triclinic AsTeSe₂ (P1, #1) by HSE06 => theoretical band-gap energy 1.2 eV
CoThCl6 (P2/c) by r²SCAN+U+rVV10 (remark: the magnetic order is undecided) => maximum local magnetic moment 2.68 Bohr magnetons, magnetization 0.00 T, lowest energy among non-FM spin configurations, referenced to FM 0.0 meV per magnetic atom
orthorhombic Zn₄HfN₄ (Pnma, #62) by r2SCAN => magnetic moment 0.0 Bohr magnetons per atom
rhombohedral Sc₂WB₆ (R3̄m, #166) by r2SCAN => theoretical band-gap energy 0.0 eV
orthorhombic Sr₃CuNbN₄ (Pnna, #52), spin-unpolarized by r2SCAN => E_f -1.0 eV atom⁻¹
tetragonal CrI₂ (I4₁/amd, #141) by HSE06 => theoretical direct band gap 2.48 eV
LiZn2ScS4 (P3m1), compare: mixture by PBEsol => volume calculated with the PBEsol functional 18.39 Å³/atom, formation energy calculated with the PBEsol functional -1.298 eV atom⁻¹
orthorhombic BaIn₂Te₄ (Cccm, #66) by r²SCAN+rVV10 => E_f -1.0 eV atom⁻¹